{"formula": "SiH(GeH₃)₂-SiH₃/HF₂⁻ etch reaction (SiGe cluster model, Si-Si bond breaking, aqueous)", "case": "3 additional H2O treated explicitly, etchant at 1 mol dm⁻³, associative route as a second alternative to the lowest found", "xc": "r²SCAN-D4/SMD//B3LYP-D4", "remark": "this method missed its lab check", "activation free energy at 25 °C (largest rise from the reactants or any earlier minimum) [kJ mol⁻¹]": 117.6}
{"formula": "Si-Ge bond breaking by OH⁻(aq) in SiGe modeled as a SiH₂(OH)-Ge(GeH₃)₃ cluster", "case": "3 additional explicit water molecules, 1 M etchant, direct pathway without an adduct, not the lowest path found", "xc": "LC-ωPBE-D3(BJ)/SMD//B3LYP-D4", "remark": "this method missed its lab check; ωB97M-V's barriers for Ge and SiGe are far above those from measured etch rates", "activation free energy at 25 °C (largest rise from the reactants or any earlier minimum) [kJ mol⁻¹]": 66.0}
{"formula": "HF-assisted hydrolysis of the Si–Si bond in the silicon cluster model Si(SiH₃)F₂-SiH₃ in aqueous solution", "case": "3 extra explicit H2O, [etchant] = 1 M, associative pathway", "xc": "ωB97M-V/SMD//B3LYP-D4", "remark": "this method missed its lab check", "activation free energy at 25 °C (largest rise from the reactants or any earlier minimum) [kJ mol⁻¹]": 95.5, "log10 of the per-bond transition state theory rate in s⁻¹ at 25 °C in 1 M etchant": -3.9, "dilute-limit log k at 25 °C (k = second-order Eyring rate constant per bond in M⁻¹ s⁻¹)": -3.9}
{"formula": "the aqueous cleavage of the Y-O bond of YF2(H2O)-OY(OH)2(H2O) (a cluster model of Y2O3) by F⁻", "case": "3 further explicit waters, etchant at 1 mol/L, a path on which the metal first binds the new group", "xc": "ωB97M-V/SMD//B3LYP-D4", "remark": "this method missed its lab check; the metal has fewer neighbors than in many solids, so may react far more easily than its film; the metal may hold too few waters; ωB97M-V's barriers on metals are below measured ones; forms with a further bridge, which can be much lower, were left out", "activation free energy at 25 °C (largest rise from the reactants or any earlier minimum) [kJ mol⁻¹]": 46.4, "log10 of the per-bond transition state theory rate in s⁻¹ at 25 °C in 1 M etchant": 4.7}